Calculated properties

DFT-r2SCAN predicts that a Si vacancy with added H near the interface of nitrided SiO2 on 4H-SiC(11-20) (2.2 Å into the 4H-SiC from interface 1) (remark: one site in one model; the defect moves or rebonds away from this site; the passivant doesn't stay bonded at the defect; its rebonding leaves an atom further out short of a bond; its depth differs with its charge; not checked against measurements) has a binding energy (positive if bound) relative to interstitial H 6.8 Å into the 4H-SiC, Fermi level at the VBM of 4H-SiC of 1.49 eV.